DFT results

Within r2SCAN meta-GGA, K2Pb2S3 (space group I213, #199) is found to have a magnetic moment per atom of 0.00 Bohr magnetons per atom. Within r2SCAN+rVV10, NaCl-type tin antimonide is found to have a magnetic moment per atom of 0.00 Bohr magnetons per atom. Within r2SCAN+rVV10, half-Heusler ScRhTe is found to have a magnetic moment per atom of 0.00 Bohr magnetons per atom. Mg2PbP2 (space group P-3m1, #164) was studied in r2SCAN+rVV10, where its magnetic moment per atom equals 0.00 Bohr magnetons per atom. NbSeCl (space group P-3m1, #164) was studied in r2SCAN+D4, where its magnetic moment per atom equals 0.00 Bohr magnetons per atom. CsAgH2 (space group I4/mcm, #140) was studied in r2SCAN+rVV10, where its magnetic moment per atom equals 0.00 Bohr magnetons per atom. LiCu2NbS4 (space group P-42m, #111) was studied in r2SCAN+rVV10, where its magnetic moment per atom equals 0.00 Bohr magnetons per atom. AgLu2CuSe4 (space group P3m1, #156) was studied in HSE06 hybrid DFT, where its magnetic moment per atom equals 0.00 Bohr magnetons per atom. Within r2SCAN meta-GGA, RbKAu (space group Pnma, #62) is found to have a magnetic moment per atom of 0.00 Bohr magnetons per atom. Within HSE06 hybrid DFT, NaSbS2 (sodium antimony disulfide) (space group P4122, #91) is found to have a magnetic moment per atom of 0.00 Bohr magnetons per atom. Within r2SCAN+rVV10, scacchite (manganese(II) chloride) is found to have a magnetic moment per atom of 0.00 Bohr magnetons per atom. Within r2SCAN meta-GGA, Li2PdC3 (space group P-3m1) is found to have a magnetic moment per atom of 0.00 Bohr magnetons per atom. Within HSE06 hybrid DFT, NdZnSbO (space group P4/nmm, #129) (remark: 4f moments left out) is found to have a magnetic moment per atom of 0.00 Bohr magnetons per atom. Na3BN2 (space group C2/m, #12) was studied in r2SCAN+rVV10, where its magnetic moment per atom equals 0.00 Bohr magnetons per atom. chalcopyrite-type zinc silicon phosphide was studied in HSE06 hybrid DFT, where its magnetic moment per atom equals 0.00 Bohr magnetons per atom. Within r2SCAN+rVV10, TlHf2N3 (space group P-3m1, #164) is found to have a magnetic moment per atom of 0.00 Bohr magnetons per atom.